Calculated properties

Crystal & Space group & Method & Result \\
\hline
monoclinic Rb4CuPdS4 & C2/m & HSE06 & theoretical energy band gap 1.0 eV \\
hexagonal CuZr2N3 & P6_3/mmc & r²SCAN & bulk modulus 201 GPa \\
Mn3Ni & P4/mmm & r²SCAN & magnetic moment per atom 1.2 μB/atom \\
Na2Mn2S3 & C2/c & r²SCAN & largest atomic magnetic moment 4.07 μB; saturation magnetisation μ_0M_s 0.00 T; energy by which FM order is favored over the best competing order -211 meV per magnetic atom \\